an optimally tuned hybrid (PBE-based) gives wurtzite MgTe (P63mc) a tuned fraction of short-range exact exchange of 43.2 % and a spread of the Wannier function used for tuning of 2.92 Å².
r2SCAN+U predicts that monoclinic Cs$_{2}$Ti$_{5}$O$_{11}$ (C2/m) (remark: the crystal is unstable) has a decomposition energy per O$_{2}$ released of 7.67 eV per molecule.